First-principles data

[r2SCAN] SnZn₇S₇Se (P3m1): computed direct band gap = 0.963 eV